First-principles data

r2SCAN+rVV10 run on monolayer ZrSe2 on a polar monolayer of α-In2Se3-type Ga2Se3, 1×1 on 1×1 cells, the polar layer strained to fit, the polar layer's dipole away from ZrSe2, which lies on its sixfold side (remark: not checked against measurements) finished: electrostatic potential step ΔV (upper minus lower vacuum) = -1.267 V